## TiNiSi-type LaPtSn in Pnma
GGA-PBEsol results
net magnetic moment μ: 0.00 μB/atom

## RuCuO<sub>4</sub> in P2<sub>1</sub>/c, no. 14
r²SCAN results
formation enthalpy: -0.85 eV atom⁻¹

## columbite-type NiV2O6 in Pbcn
r2SCAN+U+rVV10 results
remark: the magnetic order is undecided
largest atomic magnetic moment: 1.66 μ_B
magnetization: 0.27 T
ferromagnetic stabilization energy relative to the lowest competing magnetic order: 0.0 meV per magnetic atom

## quartz-type germanium oxide
r²SCAN results
calculated energy band gap: 4.22 eV
expt.: band gap 6.6 eV (hexagonal, quartz type)